Simulation summary

formula  space group  method  result
cubic K2SiH6  Fm-3m, cubic  r²SCAN  density 1.60 g/cm³; energy above competing phases -84 meV/atom; cohesive energy 2.52 eV/atom
V3Mo2O12  P-1, triclinic  r²SCAN  density 4.27 g/cm³; energy above competing phases 72 meV/atom; cohesive energy 5.80 eV/atom
RaAg2Si2  I4/mmm  r²SCAN  density 7.24 g/cm³; cohesive energy 3.46 eV/atom; states at Fermi level 0.407 per eV per atom
CsZnAuSe2  Cmme, orthorhombic  r²SCAN+rVV10  density 6.52 g/cm³; energy above competing phases -16 meV/atom; cohesive energy 3.21 eV/atom
SrEu2Cl6  I4/mmm, tetragonal  r²SCAN  density 3.96 g/cm³; energy above competing phases 6 meV/atom; cohesive energy 4.33 eV/atom
SrMgP2O7  P21/c  r²SCAN  density 3.39 g/cm³; energy above competing phases 0 meV/atom; cohesive energy 5.65 eV/atom
Rh2TeBr4Cl  P-1, triclinic  r²SCAN+D4  density 5.67 g/cm³; energy above competing phases 5 meV/atom
LuOBr  P4/nmm, tetragonal  r²SCAN+D4  density 7.59 g/cm³
NiTa3S6  Cm, monoclinic  r²SCANh  density 7.48 g/cm³
BiCdO2I  Amm2, orthorhombic  r²SCAN+rVV10  density 7.43 g/cm³; energy above competing phases 10 meV/atom; cohesive energy 3.39 eV/atom
LaCrO4  P21/c, monoclinic  r²SCAN+U  density 5.14 g/cm³; energy above competing phases -1 meV/atom
ZrNi2Al5  I4/mmm  r²SCAN  density 4.93 g/cm³; energy above competing phases 3 meV/atom; cohesive energy 4.74 eV/atom; states at Fermi level 0.29 per eV per atom
Mn2Co4SnGe  R-3m  r²SCAN  density 9.04 g/cm³; energy above competing phases 15 meV/atom; cohesive energy 4.25 eV/atom; states at Fermi level 0.34 per eV per atom
Ba2CoF6  Fm-3m, cubic  r²SCAN  density 5.54 g/cm³; energy above competing phases 58 meV/atom; cohesive energy 5.05 eV/atom
Rb2KCdF5  P4/mmm, tetragonal  r²SCAN  density 3.85 g/cm³; energy above competing phases 32 meV/atom; cohesive energy 3.64 eV/atom
Na5Fe6Ge2As4  Cmm2  r²SCAN  density 4.43 g/cm³; energy above competing phases 105 meV/atom; cohesive energy 3.33 eV/atom; states at Fermi level 0.22 per eV per atom
TiMoP2  P-6m2  r²SCAN+rVV10  density 5.82 g/cm³; cohesive energy 5.47 eV/atom; states at Fermi level 0.15 per eV per atom
Ca3AuRuO6  R-3c  r²SCAN  density 6.06 g/cm³; cohesive energy 5.06 eV/atom
NbSCl  R3m  r²SCAN  density 4.20 g/cm³; energy above competing phases 39 meV/atom; cohesive energy 4.98 eV/atom
Ba2La2Cu4O9  P4mm, tetragonal  r²SCAN  density 6.59 g/cm³; energy above competing phases 38 meV/atom; cohesive energy 5.24 eV/atom; states at Fermi level 0.11 per eV per atom
InNbO3  C2/m, monoclinic  GGA-PBE  density 4.23 g/cm³; energy above competing phases 25 meV/atom; cohesive energy 5.84 eV/atom
SrMnTc2O6  Pmc21, orthorhombic  r²SCAN+U  density 6.21 g/cm³
Si9C6N4  Cm, monoclinic  GGA-PBE  density 3.11 g/cm³; energy above competing phases 35 meV/atom; cohesive energy 6.24 eV/atom
Nb2CoB2  Immm  r²SCAN  density 8.02 g/cm³; cohesive energy 6.63 eV/atom